| formula | space group | system | method | remark | result |
|---|---|---|---|---|---|
| NaHg | Pm-3m | - | r2SCAN meta-GGA | - | bulk modulus K 22 GPa |
| BaTb2Se4 | Pnma | - | HSE06 hybrid DFT | 4f levels left out | calculated direct gap E_g^dir 2.14 eV; calculated E_gap with SO coupling 2.04 eV |
| Ag2Al2Se3S | C2 | - | HSE06 hybrid DFT | - | formation enthalpy -0.80 eV/atom |
| KBa3CaB3N6 | R-3m | - | an estimate of Ce³⁺'s light (r2SCAN+U ΔSCF and a learned potential's force constants) | - | predicted Stokes shift ΔS of the Ce³⁺ activator 0.16 eV; estimated spectral width of each of the two luminescence bands of trivalent cerium at 300 K 165 meV |
| Ba4Sr4Ca4H5F19 | C2 | (10-1) surface | r2SCAN meta-GGA | - | surface energy 0.61 J/m2 |
| Th2BiSe | R-3m | - | r2SCAN+rVV10 | - | formation enthalpy -1.24 eV/atom |
| CaGd2Al4SiO12(100) slab | I41/acd | - | r2SCAN meta-GGA | - | surface energy 1.66 J/m2 |
| CaGe38TcTe8Se32 | P1 | - | r2SCAN meta-GGA | - | maximum atomic magnetic moment μ_max 3.47 Bohr magnetons; saturation magnetisation μ_0M_s 0.00 T; energy of the lowest non-ferromagnetic order relative to the ferromagnetic state -3 meV per magnetic atom |